Relaxed structures from a DFT study of the gas-phase oxidative addition Cu(acac) + SiH4 → CuH(SiH3)(acac); acac: acetylacetonate

They can include metastable forms and fragments. Learned potentials proposed many of the starting structures.

A free molecule (5 C, 1 Cu, 11 H, 2 O and 1 Si atoms, triplet), relaxed in ωB97X-D3(BJ):
20
pbc="F F F"
Cu -1.522 0.634 1.492
C 2.2 1.977 0.066
H 2.743 1.795 -0.87
H 2.039 3.058 0.196
H 2.808 1.633 0.917
C 0.865 1.275 0.109
O 0.18 1.466 1.163
C 0.464 0.478 -0.981
H 1.151 0.403 -1.824
C -0.758 -0.208 -1.086
C -1.056 -0.998 -2.338
H -1.205 -2.054 -2.063
H -2.002 -0.638 -2.771
H -0.255 -0.922 -3.085
O -1.686 -0.248 -0.21
H -2.926 0.469 2.036
Si -0.408 -1.72 2.251
H 0.685 -1.923 1.259
H 0.141 -1.718 3.637
H -1.459 -2.76 2.101
